According to DFT-r2SCAN, ScNbSi2O8 (I-4m2) (at 300 K) has a κ_L of 16 W/(m K), a lattice thermal conductivity without isotope scattering of 16 W/(m K), a lattice thermal conductivity at a grain size of 100 nm of 10 W/(m K), a phonon thermal diffusivity D_ph of 6.0 mm²/s, a heat capacity at constant volume (C_v) of 2.63 MJ/(m³ K) and a heat-capacity-weighted anharmonic phonon linewidth as a percentage of frequency of 1.0.

At the r²SCAN+rVV10 level, BeCs₂Cl₄ (#62) shows a closest Be–Cl contact distance of 2.03 angstrom and a closest Cs–Cl contact distance of 3.41 angstrom.